Crystal  Space group  Case  Theory  Remark  Result
TaSiC2  Pmm2  -  DFT (PBEsol)  doubtful  average vF 3.696 10⁵ m/s
palladium ditelluride (PdTe2)  P-3m1, no. 164  at 3 GPa  optB88-vdW  doubtful  average vF 6.133 10⁵ m/s
EuGeN2  P3m1, no. 156  -  DFT (PBE)  -  average vF 0.914 10⁵ m/s; maximum spin magnetic moment on a single atom 6.369 μB
EuAu2Sn  Fm-3m  -2.4% biaxial strain in the (110) plane  DFT (PBEsol)  -  average vF 3.170 10⁵ m/s; maximum spin magnetic moment on a single atom 6.589 μB; ΔE vs. the undeformed cell 8.697 meV/atom; mean in-plane stress (negative in compression) -2.874 GPa